compound & system & method & Ga–O(carboxyl) Wiberg bond index \\
\hline
aqueous species Ga(C2O4)3³⁻ & octahedral, singlet, ligand bound by 6 carboxyl O; ligand, in any protonation state: oxalate & ωB97M-V/SMD//B3LYP-D4 with no outer waters & 0.40 \\